With HSE06, we obtain for a vacancy of Si next to interstitial F in 4H-SiC (P63mc) (4H polytype, charge 0, spin 3/2, on the hexagonal site of Si, about Cs symmetry, nucleus: Si with 4 C at 1.84 to 1.89 Å, 1.84 Å from the atom with the most spin, mean of 5 alike) (remark: a state with opposed spins is lower; not HSE06's ground state; the isotropic part lacks core polarization) a ²⁹Si HFC A<sub>xx</sub> (principal value of smallest magnitude) of 11.2 MHz, a ²⁹Si principal hyperfine coupling constant (intermediate in magnitude) of 11.3 MHz and a largest-magnitude principal value of the ²⁹Si hyperfine tensor of 11.7 MHz.